DFT results

r2SCAN meta-GGA run on LuPaO4 [C2/m] finished: magnetization M = 0.00 μB/atom
DFT (PBE) run on KCu4AsS4 [P2_1, monoclinic] finished: magnetization M = 0.00 μB/atom
DFT (PBE) run on LuCl3 [R-3, rhombohedral] finished: magnetization M = 0.00 μB/atom
r2SCAN meta-GGA run on FeNi3B5 [Cmcm] finished: magnetization M = 0.00 μB/atom
r2SCAN meta-GGA run on CaNi [Cmcm, orthorhombic] finished: magnetization M = 0.00 μB/atom
r2SCAN meta-GGA run on ZrVGe [P4/nmm, tetragonal] finished: magnetization M = 0.00 μB/atom
r²SCAN+D4 run on (H3O)Cl3 [C2/m] finished: magnetization M = 0.00 μB/atom
r2SCAN meta-GGA run on KLuS2 [R-3m] finished: magnetization M = 0.00 μB/atom